Computed values

When a Zn atom (with a share of the trapped electrons; neighbours O at 1.91 Å; nearest metal Zn at 2.35 Å; 4.54 Å from the defect) at an O vacancy holding one H (charge -1; as H on metal; the missing O was bonded to 1 In, 2 Ga and 1 Zn; nearest metals Ga at 1.9 Å, Ga at 2.2 Å, In at 2.3 Å, Ga at 2.9 Å and Zn at 3.0 Å) in low-density amorphous InGaZnO4 (4.75 g/cm³) is calculated with r²SCAN (remark: such values missed their lab check; a learned potential made the glass; metals trap two of the electrons, and in HSE06 such forms are almost never as stable as charge +1), the C_Q(⁶⁷Zn) is -47.8 MHz and the asymmetry parameter of the nuclear quadrupole interaction is 0.10.